First-principles data

Formula & Space group & Functional & Result \\
\hline
ScPt$_{3}$Zn$_{2}$ & P$\bar{3}$m1 & DFT (r2SCAN) & nearest neighbours (Pt–Zn) 2.57 Å; nearest neighbours (Sc–Pt) 2.73 Å \\
BaCdNiF$_{6}$ & P$\bar{3}$1c & hybrid DFT (HSE06) & calculated least direct gap 5.61 eV \\
YSn$_{3}$ & Cmcm & DFT (r2SCAN) & interband ε2 (0.5 eV) 74; interband ε2 (0.75 eV) 48; interband ε2 (1 eV) 44; interband ε2 (1.25 eV) 42; interband ε2 (1.5 eV) 35; interband ε2 (2 eV) 22 \\
SrCuN & C2/c & DFT (r2SCAN) & mean electron mass 0.27 electron masses \\
SrScAu2 & P4/mmm & DFT (r2SCAN) & unscreened plasma energy of free electrons 4.78 eV; least unscreened plasma energy over polarisations 3.93 eV; lowest plasmon 11.44 eV; plasmonic quality −ε1/ε2 at 633 nm 0.27; sunlight absorbed by an opaque piece 42 %; daylight through a 10 nm film 47 % \\
RbKPbS2 & C2/m & r2SCAN+rVV10 shifted to the HSE06 gap & calculated onset above band gap 0.32 eV; onset of direct absorption at 10 per μm 3.40 eV; direct absorption at 589 nm 4.2 per μm; efficiency of an ideal solar cell 0.5 μm thick by direct absorption 19.3 % \\
MgCr$_{2}$O$_{6}$ & C2/m & hybrid DFT (HSE06) & sizes of the largest moments within atomic spheres (Cr) 0.82 μB; sizes of the largest moments within atomic spheres (O) 0.12 μB \\
Ba2MnHfSe5 & Cmc21 & r2SCAN+rVV10 & bulk over shear modulus 1.90; longitudinal sound speed 3.50 km/s; transverse sound speed 1.95 km/s; mean sound speed 2.17 km/s; Debye temperature 213 K; minimum lattice thermal conductivity 0.45 W/(m K) \\